Computed values

crystal & space group & case & functional & result \\
\hline
orthorhombic antimony(III) selenide & - & +1% uniaxial strain along [001] & r2SCAN+D3(BJ) & min. optical phonon freq. at Γ (imag. as negative) 18.00 cm^-1 \\
TiZrTaSe6 & P3m1 & -0.75% biaxial strain in the (0001) plane & r2SCAN+rVV10 & min. optical phonon freq. at Γ (imag. as negative) 21.51 cm^-1 \\
HfMoV4 & F-43m & - & PBEsol & min. optical phonon freq. at Γ (imag. as negative) 165.4 cm^-1 \\
Li2CdGeBr6 & R3 & - & PET-OMat-S (machine-learned potential) & min. optical phonon freq. at Γ (imag. as negative) 51.35 cm^-1 \\
Hg2Zn3Se4Te & R3m & - & BEEF-vdW & min. optical phonon freq. at Γ (imag. as negative) 15.60 cm^-1 \\
Zr2SSe3 & P-3m1 & - & rVV10 & min. optical phonon freq. at Γ (imag. as negative) 61.27 cm^-1 \\
PtPdSi4 & P4/mmm & - & HSE06 & min. optical phonon freq. at Γ (imag. as negative) 72.94 cm^-1 \\
GaAsO4 & Cmmm & on the lattice of AlAsO4 & r²SCAN & min. optical phonon freq. at Γ (imag. as negative) 101.0 cm^-1; ⟨ε_∞⟩ 3.938; zero-frequency electronic refractive index (directional average) 1.984 \\